Task: estimate the HSE06 hybrid DFT result for Cu$_{4}$HfZn$_{4}$ (100) (I4/mmm, No. 139) (thickness t = 12.6 Å).
Answer: work function 4.63 eV

Task: estimate the DFT (PBEsol) result for the (110) surface of Pd4Cu5 (I4/mmm) (5.7 Å film).
Answer: work function 4.84 eV

Task: estimate the AM05 result for the (110) surface of ScPd5Zn4 (P4/mmm) (6.7 Å film).
Answer: work function 4.14 eV

Task: estimate the HSE06 hybrid DFT result for AlCCrTi (11-20) (P-6m2, No. 187) (thickness t = 5.8 Å).
Answer: work function 3.45 eV

Task: estimate the r2SCAN+SOC result for the (110) surface of MgScZnIn (F-43m) (7.2 Å film).
Answer: work function 4.13 eV

Q: What does r2SCAN+D3(BJ) give for CaO$_{6}$Ru$_{2}$ (11-20) (P-31m, No. 162) (thickness t = 7.8 Å)?
A: The work function is 5.13 eV.

Task: estimate the DFT (PBEsol) result for a (010)-cut slab of indium bismuthide (slab thickness of about 8 Å, indexed in the ordered cell, In atoms nearest the surface replaced with Ga).
Answer: work function 4.20 eV

Q: What does r2SCAN+SOC give for the (10-10) surface of Y3RuAl3Sn2 (P-62m) (12.4 Å film)?
A: The work function is 3.30 eV.

Q: What does HSE06 hybrid DFT give for the (010) surface of RhBi2 (P21/c) (10.2 Å film)?
A: The work function is 4.33 eV.

Task: estimate the r2SCAN+SOC result for the (001) surface of Au2Pd3Sn2 (C2/m) (19.6 Å film).
Answer: work function 4.59 eV

Q: What does BEEF-vdW give for a (110)-cut slab of Ag$_{5}$La$_{4}$Sr (ca. 8 Å thick, outermost silver exchanged for zinc)?
A: The work function is 3.17 eV.

Q: What does HSE06 hybrid DFT give for Al$_{7}$Zn$_{2}$ (10-10) (P-31m, No. 162) (thickness t = 16.9 Å)?
A: The work function is 4.04 eV.

Q: What does HSE06 hybrid DFT give for a (110)-cut slab of Au$_{5}$LaY$_{4}$ (ca. 10 Å thick, outermost gold exchanged for nickel)?
A: The work function is 2.88 eV.

Task: estimate the HSE06 hybrid DFT result for Pd substituting for Ni (9-fold site) in a sheet of TaNi2Te3 (1 in 12) (remark: doubtful: the result may have an error that comes from the set-up or the analysis).
Answer: work function 4.82 eV

Task: estimate the r2SCAN meta-GGA result for CaInNSr (001) (Cmcm, No. 63) (thickness t = 9.9 Å).
Answer: work function 3.19 eV

Task: estimate the HISS+SOC result for RuTa$_{2}$ (110) (P4/mmm, No. 123) (thickness t = 9.0 Å).
Answer: work function 4.67 eV

Q: What does rVV10 give for a two-dimensional (2D) nanosheet of Co$_{3}$NiO$_{8}$ (R-3m, No. 166) (layer count 1)?
A: The work function is 7.86 eV.

Task: estimate the DFT-LDA result for AsPVW (010) (Pmn2$_{1}$, No. 31) (thickness t = 17.1 Å).
Answer: work function 4.82 eV

Q: What does r2SCAN meta-GGA give for Ru$_{3}$V (0001) (P6$_{3}$/mmc, No. 194) (thickness t = 6.3 Å)?
A: The work function is 4.67 eV.

Task: estimate the r2SCAN meta-GGA result for C$_{4}$Mo$_{2}$NbTi (010) (C2/m, No. 12) (thickness t = 4.6 Å).
Answer: work function 4.10 eV

Q: What does HSE03 give for Pd$_{4}$RuSc$_{5}$ (110) (P4/mmm, No. 123) (thickness t = 9.1 Å)?
A: The work function is 3.73 eV.

Task: estimate the DFT (PBEsol) result for a (100) film of Y4ScSb5 (about 14 Å thick ({310} on the underlying cubic axes)).
Answer: work function 4.19 eV

Q: What does r2SCAN meta-GGA give for the (110) surface of TiRu2Ge (Fm-3m) (4.3 Å film)?
A: The work function is 4.39 eV.

Task: estimate the MS-B86bl result for a (001)-cut slab of GeHf (ca. 10 Å thick, outermost germanium exchanged for lead).
Answer: work function 3.85 eV